Simulation summary

| formula | space group | system | method | calculated lowest direct band-gap energy E_dir [eV] |
|---|---|---|---|---|
| tetragonal ordered In₀.₂₅Ga₀.₂₅Al₀.₅P (100) | I4̄2m, No. 121 | 8.4-Å-thick slab | HSE06 | 1.760 |
| In5Cl3I2 | C2/m | - | HSE06 | 1.980 |
| orthorhombic AgHgSI (010) | P2₁2₁2₁, No. 19 | 3.8-Å-thick slab | HSE06 | 3.134 |
| tetragonal ordered Mg₀.₂Cd₀.₄Hg₀.₄Se | I4̄m2, No. 119 | - | rSCAN | 0.479 |